Simulation summary

Task: estimate the DFT (r2SCAN) result for SSc6Te2 (space group C2/m).
Answer: real part of the dielectric function at 633 nm 0.45 and ε2 at 633 nm 14